Computed values

We ran r2SCAN+rVV10 with HSE06 band edges on a hexagonal Ru(10-11) contact on trigonal SiO2(10-10) (remark: this method failed a lab check: a barrier's change between two metals on one substrate) and found that its φ_Bn is 3.70 eV and its φ_Bp is 4.16 eV.
We ran r2SCAN+rVV10 with HSE06 band edges on Fm-3m BaF2(110) on Fddd Sc2Se3(001) and found that its valence-band edge of BaF2 above that of Sc2Se3 is -4.48 eV and its conduction-band edge of BaF2 above that of Sc2Se3 is 3.11 eV.
We ran r²SCAN on ZrAl2Si in I-4m2 and found that its shear modulus is 90 GPa and its modulus of elasticity in tension is 215 GPa.
We ran r2SCAN+rVV10 on Ni(001) on a La-terminated X1 oxyorthosilicate-structured La2SiO5(010) substrate and found that its interlayer distance at the interface is 1.69 angstrom.
We ran r2SCAN+rVV10 on the rhombohedral RbNdS2(10-14)/rhombohedral RbYS2(10-14) interface and found that its ideal work of separation is 1.01 J m⁻², its shortest interatomic distance across the interface is 2.79 angstrom and its interface dipole is -0.0976 eV.
We ran r2SCAN+rVV10 on I4/mmm In(101) on Fd-3m Ge(100) and found that its shortest interatomic distance across the interface is 2.73 angstrom and its interface dipole is -0.414 eV.
We ran r2SCAN+rVV10 on the zircon-type HfSiO4(110)/monoclinic ZrO2(110) interface and found that its ideal work of separation is 1.19 J m⁻², its shortest interatomic distance across the interface is 1.91 angstrom and its interface dipole is 1.43 eV.
We ran r2SCAN+rVV10 on the rock-salt NaI(100)/tetragonal Rb2CaH4(001) interface, lattice match 2 and found that its ideal work of separation is 0.171 J m⁻², its shortest interatomic distance across the interface is 2.35 angstrom and its interface dipole is 0.589 eV.